First-principles data

Within HSE06 on r²SCAN geometries, a Zn atom (bonded to 4 O and 1 H; to 5 O without the defect; 2.03 Å from the defect) at an O vacancy holding one H (charge +1; as H on metal; the missing O was bonded to 2 In, 1 Ga and 1 Zn; nearest metals Zn at 2.1 Å, Ga at 2.2 Å, In at 2.6 Å, In at 2.7 Å and Ga at 3.3 Å) in amorphous InGaZnO4 of low density (4.75 g/cm³) (remark: such values missed their lab check; a learned potential made the glass) is found to have a ⁶⁷Zn C_Q of -15.4 MHz.
a neutral Ca atom interacting with a neutral Os atom in vacuum (zero of energy at infinitely separated atoms, lowest electronic state obtained) was studied in scalar-relativistic MP2 (remark: not checked against measurements; lacks spin-orbit coupling, which matters here; far from CCSD(T), as second order isn't enough), where its interaction potential at an internuclear distance of 1.4 Å equals 18.14 eV, its interaction potential at an internuclear distance of 1.5 Å equals 10.11 eV and its interaction potential at an internuclear distance of 1.6 Å equals 5.344 eV.
the gas-phase reaction Al(CH3CH(CH2)CH3)2(CH3O) → Al(CH3CH(CH2)CH3)(CH3CHCH2)(CH3O) + CH3 was studied in a collision-limit estimate on ωB97M(2)//PBE0-D3(BJ) with Lindemann falloff (remark: not checked against measurements), where its log10 of the upper limit to the rate constant in s⁻¹ at 300 °C in 100 Pa of N₂ equals -11.6.
the gas-phase dissociative ionization e⁻ + Ni(NH2)2 → Ni(NH2)⁺ + NH2 + 2 e⁻ was studied in r²SCAN-D4//ωB97X-D3(BJ) (remark: not checked against measurements), where its Eth (thermochemical, 0 K) equals 11.00 eV.